[HSE06-D3(BJ) on r2SCAN+rVV10 geometries] a parallel bilayer of Bi2Se3 on InSe in AbbA CaBcA stacking, sites lettered from the bottom, anions in capitals, strained to a common lattice (remark: not checked against measurements; sensitive to the layer spacing, which this method didn't relax): energy relative to AbbA BcAbC stacking = -2.40 meV per unit cell